tetragonal Cu2InFeSe4 [I-42m], (100)-oriented surface, 5.6 Å film by PET-OMat-S (machine-learned potential) -> surface energy 0.61 J/m2
YFeF6 [C2/m], (100) surface, 10.5 Å film by SevenNet-0 (machine-learned potential) -> surface energy 0.85 J/m2
rhombohedral MgZrO3 [R-3], (11-20)-oriented surface, 10.7 Å film by DFT-PBEsol -> surface energy 1.58 J/m2
Al2SiTe [I-42d], (110) surface, 10.5 Å film by optB88-vdW (remark: doubtful: it includes the strain energy of another functional's geometry) -> surface energy 0.82 J/m2
La5PSb4 [I4/mmm], (110) surface, 12.7 Å film by r²SCAN+D4 -> surface energy 0.60 J/m2
tetragonal YRuZn2 [I4/mmm], (100)-oriented surface, 6.0 Å film by DFT-HSE06 (remark: doubtful: it includes the strain energy of another functional's geometry) -> surface energy 1.57 J/m2
monoclinic KNaZnSe2 [C2/c], (001)-oriented surface, 5.4 Å film by PET-OMat-S (machine-learned potential) -> surface energy 0.22 J/m2
rhombohedral Hf2CSe [R3m], (11-20)-oriented surface, 6.8 Å film by HSE03 (remark: doubtful: it includes the strain energy of another functional's geometry) -> surface energy 2.19 J/m2